Simulation summary

crystal & symmetry & case & functional & electron work function [eV] \\
\hline
ScTa4C4 & I4/m & (001) surface & r2SCAN & 3.55 \\
monoclinic Y4Te3S2(31-2) surface & C2/m & - & r2SCAN & 3.08 \\
FeB-type thorium monosilicide(211) surface & - & - & r2SCAN & 3.13 \\
monoclinic Y3GeN2(201) surface & C2/m & - & r2SCAN & 2.34 \\
tetragonal YPd2Si2(102) surface & I4/mmm & - & r2SCAN+rVV10 & 4.00 \\
ScNiCu & Imma & (121) surface, no spin & r2SCAN & 3.87 \\
tetragonal Sr2Ca2In2N(100) surface & I4_1/amd & - & r2SCAN & 2.95 \\
orthorhombic GdMg2Ir(010) surface & Cmcm & - & r2SCAN & 2.88 \\
tetragonal Zr2Sb(116) surface & I4/mmm & - & r2SCAN & 3.64 \\
orthorhombic FeIr2(001) surface & Immm & - & r2SCAN & 4.28 \\
tetragonal Pd7SnSb2(118) surface & I4/mmm & - & r2SCAN & 4.74 \\
orthorhombic Ti3GeN(130) surface & Cmcm & - & r2SCAN+rVV10 & 4.10 \\
monoclinic Sc5Ru(100) surface & C2/m & - & r2SCAN+rVV10 & 3.18 \\
rhombohedral Al2Hf5N3(01-12) surface & R-3m & - & r2SCAN & 3.52 \\
Tb2MgGe2 & P4/mbm & (201) surface & PBEsol & 3.76 \\
tetragonal Co4Au5(211) surface & I4/mmm & - & r2SCAN & 4.70 \\
tetragonal LaCuSb2(101) surface & P4/nmm & - & r2SCAN & 4.30 \\
OsAl & Pm-3m & (100) surface & r2SCAN+rVV10 & 4.16 \\
Sc2BiTe & Pbcm & (010) surface & r2SCAN+rVV10 & 4.18 \\
orthorhombic NiInO3(021) surface & Pnma & - & r2SCAN & 6.11 \\
PuNi3-type YIr3(0001) surface & - & - & r2SCAN & 2.99 \\
ScCu2Al & Fm-3m & (331) surface & r2SCAN & 3.61 \\
hexagonal Ti2Nb2SiC3(10-10) surface & P6_3/mmc & - & r2SCAN & 3.95 \\
Zr5N2 & C2/c & (310) surface & r2SCAN+rVV10 & 3.55 \\